Task: estimate the B3LYP-D4/C-PCM result for the second intermediate in the aqueous cleavage of the Ta-O bond of TaO(OH)2-OTaO(OH)2 (a cluster model of Ta2O5) by H2O2 (keeping its O-O bond) (3 further explicit waters, etchant at 1 mol/L, a path on which the metal first binds the new group; at this point: with the bond whole and a new group other than water on the metal).
Answer: Ta-O distance (bond to the leaving group) 1.921 Å